First-principles data

Task: estimate the r²SCAN result for CdGeN2 (space group Pna21).
Answer: magnetic moment 0.00 μ_B/atom